Computed values

Within r2SCAN with HSE06 band edges, the CdZnTe₂(110)/Ti₃Pd₅ interface (remark: this method failed its lab check) is found to have an electron barrier of 0.41 eV and a hole barrier of 1.07 eV. Within r2SCAN+rVV10, F-43m ZnSe(110) on R-3c InF3(01-12) is found to have a work of separation of 0.65 J/m², a shortest distance across of 1.95 Å and an interface dipole of 0.06 eV. Within r2SCAN+rVV10, cubic ZrN(100)/orthorhombic GeSe(100) (remark: this method failed a lab check: work of separation) is found to have a work of separation of 0.93 J/m². Within r2SCAN+rVV10, B2 VTc(110)/hexagonal La₁₀Si₈O₃(101̄0) is found to have a work of separation of 2.99 J/m², a shortest distance across of 2.37 Å and a contact potential of 1.83 eV. Fm-3m NdSe(100) on P-3m1 Ag2BaS2(10-11) was studied in r2SCAN+rVV10, where its shortest distance across equals 2.77 Å and its interface dipole equals -0.07 eV. Al3Mg on amorphous HfO2 was studied in r2SCAN with HSE06 band edges (remark: a learned potential made the glass; doubtful), where its hole barrier equals 4.479 eV. the 6H-SiC(0001)/Ir interface was studied in r2SCAN with HSE06 band edges (remark: this method failed its lab check), where its electron barrier equals 1.94 eV and its hole barrier equals 0.97 eV. Measurements on Ir on SiC (4H) find a Schottky barrier for electrons of 1.46 eV (298 K, as-deposited contact, zero-bias apparent barrier, I-V). TiNi2Ga on N-terminated diamond(110) was studied in r2SCAN with HSE06 band edges (remark: this method failed its lab check), where its electron barrier equals 2.49 eV and its hole barrier equals 2.81 eV.